Calculations on MgHgS2 (space group Pna21) with PBEsol yield an energy of formation of -0.81 eV per atom. With MS1, we obtain for ordered AgTe0.5S1.5 (space group Cc) (remark: doubtful: it includes the strain energy of another functional's geometry) an energy of formation of 0.00 eV per atom. With LDA, we obtain for ordered CaRhFeAs0.5P1.5 (space group C2) (remark: doubtful: it includes the strain energy of another functional's geometry) an energy of formation of -0.93 eV per atom. Calculations on KTl2F7 (space group Cmmm) with HSE06 yield an energy of formation of -2.11 eV per atom. With WC, we obtain for magnesium hafnate (MgHfO3) (space group R-3) (remark: doubtful: it includes the strain energy of another functional's geometry) an energy of formation of -3.30 eV per atom. Calculations on BaAg2SnTe3Se (space group P1) with MACE-MPA-0 (machine-learned potential) yield an energy of formation of -0.61 eV per atom. With mBEEF, we obtain for La5Sn2Ge (space group Pbam) (remark: doubtful: it includes the strain energy of another functional's geometry) an energy of formation of -0.77 eV per atom. Calculations on Ta2MoCo9 (space group P-3m1) with HSE06 (remark: doubtful: it includes the strain energy of another functional's geometry) yield an energy of formation of 0.36 eV per atom. With HSE06, we obtain for KAlSeS (space group C2) an energy of formation of -1.35 eV per atom. With r2SCAN, we obtain for ScZrTaO6 (space group P42nm) an energy of formation of -3.54 eV per atom. With r²SCAN+SOC, we obtain for Sc2Pd2Sn (space group R-3m) an energy of formation of -0.87 eV per atom. With PBEsol, we obtain for BaSr3Pd2Au (space group R3m) an energy of formation of -0.47 eV per atom. Calculations on Al3GaSe4TeS (space group Pm) with r2SCAN yield an energy of formation of -0.88 eV per atom. With r²SCAN+D3(BJ), we obtain for 1T-SnSSe an energy of formation of -0.50 eV per atom. With GAM, we obtain for InCu3O2 (space group Cmce) (remark: doubtful: it includes the strain energy of another functional's geometry) an energy of formation of -0.26 eV per atom. Calculations on ordered MoS1.5Te0.25Se0.25 (space group P1) with rev-vdW-DF2 yield an energy of formation of -0.88 eV per atom. With r2SCAN, we obtain for LaNiCuSi2 (space group P4/nmm) an energy of formation of -0.70 eV per atom. Calculations on LaAlWO6 (space group P312) with PBEsol yield an energy of formation of -2.88 eV per atom. Calculations on ordered MgGa0.5Al1.5O4 (space group R3m) with r2SCAN yield an energy of formation of -3.08 eV per atom. With MACE-MPA-0 (machine-learned potential), we obtain for Cd2HgO3 (space group R-3m) an energy of formation of -0.94 eV per atom. With r²SCAN+rVV10, we obtain for HfTe4 (space group P4/mcc) an energy of formation of -0.58 eV per atom. Calculations on BaSrUCoO6 (space group F-43m) with GAM yield an energy of formation of -2.28 eV per atom. Calculations on Ba2LiAg3In2Ge2 (space group Pmm2) with LDA (remark: doubtful: it includes the strain energy of another functional's geometry) yield an energy of formation of -0.32 eV per atom. Calculations on a two-dimensional structure of NbWTe4 (space group Cm) (1 layer) with r²SCAN+D3(BJ) yield an energy of formation of -0.19 eV per atom. Calculations on RuPtP (space group F-43m) with PBEsol yield an energy of formation of -0.53 eV per atom. Calculations on Rh2CuAl3 (space group P4/mmm) with OFR2 (remark: doubtful: it includes the strain energy of another functional's geometry) yield an energy of formation of -0.79 eV per atom. Calculations on Mg2CuF8 (space group C2/m) with r2SCAN (remark: doubtful: it includes the strain energy of another functional's geometry) yield an energy of formation of -2.57 eV per atom. With r²SCAN-L, we obtain for ordered Al2Sn0.5Si0.5Se (space group I-4) an energy of formation of -0.32 eV per atom. Calculations on Lu2TlF7 (space group Cmmm) with PBEsol yield an energy of formation of -3.59 eV per atom. With LAK, we obtain for Cs2PdH6 (space group Fm-3m) an energy of formation of -0.29 eV per atom. With SevenNet-l3i5 (machine-learned potential), we obtain for Ba4Mg4As3PO2 (space group Amm2) an energy of formation of -1.40 eV per atom. With r2SCAN, we obtain for IrSb (space group P63/mmc) an energy of formation of -0.23 eV per atom.